formula & space group & case & theory & result \\
\hline
Hg$_{3}$S$_{2}$Se & R3m & lattice fixed to that of Cd$_{3}$S$_{2}$Se & r2SCAN & VRH shear modulus G 12.66 GPa; polycrystalline Young's modulus (Hill) 35.56 GPa; C11 80.40 GPa; C12 56.62 GPa; C13 48.37 GPa; C33 91.15 GPa \\
TiRh$_{2}$Al$_{5}$ & Cm & - & SevenNet-l3i5 (machine-learned potential) & VRH shear modulus G 37.71 GPa; polycrystalline Young's modulus (Hill) 102.5 GPa; Hill-averaged Poisson ratio 0.360; isotropic aggregate V$_{P}$ 5.639 km s⁻¹; polycrystalline shear wave velocity 2.640 km s⁻¹; Debye temperature (elastic) 359.6 K \\